* B₂H₆ on am-SiO₂ with a surface Si-CH₃ concentration of 4.1×10¹⁴ cm⁻², not dissociated, surface concentration 0.69E14 cm-2: r²SCAN+rVV10 (remark: not checked against measurements; one small patch, and a learned potential made the glass) electronic adsorption energy ΔE_ads, exothermic negative -0.33 eV
* AlMe2Cl adsorbed on Si(100)-(2×1), with one OH and one H on each dimer, and every OH on the same side of the row, not dissociated, surface concentration 0.85E14 cm-2: rev-vdW-DF2//r²SCAN+rVV10 (remark: not checked against measurements; counts from the monomer, though the vapour can be largely dimers) electronic adsorption energy ΔE_ads, exothermic negative -1.49 eV
* Si2Cl6 adsorbed on bare monoclinic HfO2(-111), coverage 0.76 per nm², intact: rev-vdW-DF2//r²SCAN+rVV10 (remark: not checked against measurements; at best metastable, as a reacted form is lower in r2SCAN+rVV10) electronic adsorption energy ΔE_ads, exothermic negative -2.01 eV
* SiBr₂(CH₃)₂/W(110) adsorption system: optB88-vdW//rev-vdW-DF2 (remark: the same calculation in rev-vdW-DF2 missed its lab check) adsorbate binding energy (negative = attractive) -0.95 eV, ΔEf [CH₄(g)/SiH₄(g)/HBr(g)/H₂(g) reference] -2.36 eV
* Br adatom on clean α-Al₂O₃(0001), 0.73 adsorbates per nm²: r²SCAN+rVV10 (remark: not checked against measurements) electronic adsorption energy ΔE_ads, exothermic negative -1.41 eV, E_ads (vs. ½ Br₂) -0.24 eV
* CH₄ adsorbed on the Mo(321) surface precovered with 5.4 × 10^14 C atoms/cm², A = 1.11 nm²: rev-vdW-DF2 (remark: this method missed its lab check on clean surfaces; the surface itself rearranges; the layer rearranges into a lower form than its reference; the layer has a lower arrangement that the search missed) adsorbate binding energy (negative = attractive) -0.43 eV
* (CH₃)₂NNH₂/Rh(111) adsorption system: RPBE//rev-vdW-DF2 (remark: the same calculation in rev-vdW-DF2 missed its lab check) adsorbate binding energy (negative = attractive) -0.36 eV, formation energy relative to CH₄(g), NH₃(g) and H₂(g) 3.55 eV
* Al(N(CH3)2)2(dmap) adsorbed on Al/Ni-terminated NiAl(110), dmap: 1-dimethylamino-2-propoxide: rev-vdW-DF2 (remark: this method missed its lab check) adsorbate binding energy (negative = attractive) -2.52 eV, formation energy relative to Al(s), CH₄(g), H₂O(g), NH₃(g) and H₂(g) 3.79 eV